Calculated properties

1. L10 ZnPd [P4/mmm, No. 123], (101)-oriented surface, 4.4 Å film: DFT-r2SCAN calculated VBM–CBM gap 0.00 eV